DFT results

| Formula | Symmetry | Method | Dimensionless Fröhlich electron–phonon coupling for the carrier type with the stronger coupling |
|---|---|---|---|
| SrI2 | P-3m1 | PBEsol's bands and phonons, by Fröhlich's formula | 2.6 |
| rock-salt barium oxide | - | PBEsol's bands and phonons, by Fröhlich's formula | 4.6 |
| tetragonal BiOI | P4/nmm | PBEsol's bands and phonons, by Fröhlich's formula | 2.3 |
| cubic barium fluoride | Fm-3m, No. 225 | PBEsol's bands and phonons, by Fröhlich's formula | 11.6 |